Calculated properties

Task: estimate the LDA result for ZrSe2 (space group Fm-3m, No. 225).
Answer: density of states N(E) averaged over approximately EF ± 0.2 eV 0.713 states/eV per atom and mean Fermi velocity ⟨vF⟩ 2.833 10⁵ m/s